Simulation summary

InHfCl₄F [C2/m, No. 12] / r2SCAN+rVV10 with independent particles and G0W0's gap, at long wavelengths / IPA birefringence Δn(0) in the static limit 0.166 / static refractive index in the independent-particle approximation 1.87
Ca₂ZnN₂ [I4/mmm, No. 139] / r2SCAN+rVV10 with independent particles and HSE06's gap, at long wavelengths / IPA birefringence Δn(0) in the static limit 0.492 / static refractive index in the independent-particle approximation 2.38